DFT results

Within DD-RSH-CAM, a Mo dopant on a Sr site in tausonite (strontium titanate) is found to have a distance from the Mo atom to its nearest neighbour, O (charge +1) of 1.98 Å and a displacement of the Mo atom from the lattice site (charge +1) of 0.90 Å.